Calculated properties

crystal  space group  case  functional  remark  result
CdGa4P4S  R3m  Mg_Ga, site at 0 0 0.59, multiplicity 3, Wyckoff letter a  HSE06 hybrid DFT  -  (0/-) thermodynamic transition level above the valence band edge 0.06 eV; (0/-) thermodynamic transition level below the conduction band edge 2.30 eV
AgCuInGaTe4  I-4  V_Ag  r2SCAN+rVV10 with HSE06 band edges  -  (0/-) thermodynamic transition level above the valence band edge 0.03 eV; (0/-) thermodynamic transition level below the conduction band edge 1.08 eV
chalcopyrite CuAlS2  I-42d  S vacancy  HSE06 hybrid DFT  -  (2+/0) thermodynamic transition level above the valence band edge 0.56 eV; (2+/0) thermodynamic transition level below the conduction band edge 2.60 eV; (0/-) thermodynamic transition level above the valence band edge 2.21 eV; (0/-) thermodynamic transition level below the conduction band edge 0.95 eV
zinc-blende ZnSe  F-43m  Cl on Se's site next to interstitial H  HSE06 hybrid DFT  Cl_Se–H_i(+2) is lower with its parts further apart  (2+/0) thermodynamic transition level above the valence band edge 0.96 eV; (2+/0) thermodynamic transition level below the conduction band edge 1.45 eV
monoclinic hafnium oxide  -  Sc_Hf-S_O complex  r2SCAN meta-GGA  the host may rearrange around S_O–Sc_Hf(+7); S_O–Sc_Hf(+7) may not be converged; S_O–Sc_Hf(+5) may not be converged; a level of S_O–Sc_Hf may be missing  (7+/5+) thermodynamic transition level above the valence band edge -0.21 eV
triclinic silver dimolybdate  -  Sr_Ag, atomic position 2i: 0.23, 0.73, 0.54  HSE06 hybrid DFT  further charges may be stable  (+/0) thermodynamic transition level above the valence band edge 2.61 eV; (+/0) thermodynamic transition level below the conduction band edge 0.47 eV
HfZrO4 (HZO)  Pc  Si_Hf-F_O complex, alloy in an ordered configuration  HSE06 hybrid DFT  some electrons of F_O–Si_Hf(-3) may be the host's own; some electrons of F_O–Si_Hf(-5) may be the host's own; F_O–Si_Hf(-5) may not be converged  (3-/5-) thermodynamic transition level above the valence band edge 5.50 eV; (3-/5-) thermodynamic transition level below the conduction band edge 0.08 eV
2H-tin disulfide  P-3m1  S_Sn  HSE06 hybrid DFT  further charges may be stable  (+/0) thermodynamic transition level above the valence band edge 0.33 eV; (+/0) thermodynamic transition level below the conduction band edge 2.07 eV